DFT results

Crystal & Symmetry & Theory & Calculated VBM–CBM gap [eV] \\
\hline
Sn₇SSe₅Te & R3m & r²SCAN & 0.27 \\